Simulation summary

[r2SCAN] Sr3CuPtO6 (C2/c, no. 15), Nb at the Pt position, 1 in 4 (remark: not the ground state): unit-cell edge length a = 9.337 Å, b lattice parameter = 9.768 Å, unit cell dimension c = 6.732 Å, average distance from the dopant site to its 6 nearest neighbors = 1.999 Å, ΔV/V (per-atom volumes) = 0.812 %
[PET-MAD-S 1.6 (machine-learned potential)] W2C3 (Imm2, no. 44): formation energy from the elements = 0.73 eV per atom
[r2SCAN] Mg3VRh4 (R-3m, no. 166), Fe at the Rh position (next to 7 Mg, 6 Rh and 1 V), 1 in 16: unit-cell edge length a = 4.341 Å, unit cell dimension c = 20.96 Å, average distance from the dopant site to its 14 nearest neighbors = 2.843 Å, ΔV/V (per-atom volumes) = -0.300 %
[MS-B86bl] Hf5CuSb3 (P6_3/mcm, no. 193), neutral Hf vacancy defect (7-fold site), 36-atom cell: average DOS within approximately ±0.4 eV of the Fermi level = 0.572 states/eV per atom